Calculated properties

[HSE06 hybrid DFT] tetragonal AsCaLi [P4/nmm]: electron effective mass = 0.25 electron masses
[WC] HfTiZnGa [I-4m2], neutral Hf vacancy, 32-atom cell: density of states within about 0.4 eV of the Fermi level = 0.800 states/eV per atom